Formula; Symmetry; Functional; Polycrystalline P-wave velocity [km s⁻¹]; Speed of sound (shear waves, polycrystal) [km s⁻¹]; Debye temperature ΘD from the average sound velocity [K]
InAlGaP3; Cc; PET-OMAD-S (machine-learned potential); 5.671; 3.096; 367.7